Calculated properties

When an O atom (bonded to 2 Ga and 1 Zn; 2.54 Å from the defect) at interstitial H (charge -1; as a hydroxyl; nearest metals Zn at 2.5 Å, In at 2.7 Å, Ga at 2.9 Å, In at 3.0 Å and In at 3.0 Å) in melt-quenched amorphous InGaZnO₄ (quench rate 270 K/ps) is calculated with LAK on r2SCAN geometries (remark: such values missed their lab check; a learned potential made the glass; it may ionize in a larger cell; metals trap two of the electrons, and in HSE06 such forms are almost never as stable as charge +1), the ¹⁷O NMR quadrupolar coupling parameter C_Q is 5.03 MHz. We ran transition-state theory on HSE06-D3(BJ)//r2SCAN+rVV10 on aniline adsorbed on α-cristobalite SiO2(101) with 4.9 NH2 per nm² (1.63 nm² cell) (remark: not checked against measurements; the slab has a lower form; the surface is metastable, as it has a lower form) and found that its Arrhenius desorption activation energy of the intact molecule at 250 °C is 0.66 eV, its log10 of the rate coefficient for molecular desorption in s⁻¹ at 150 °C is 9.0, its log10 of the rate coefficient for molecular desorption in s⁻¹ at 250 °C is 10.6, its log10 of the rate coefficient for molecular desorption in s⁻¹ at 350 °C is 11.6 and its log10 of the rate coefficient for molecular desorption in s⁻¹ at 450 °C is 12.3.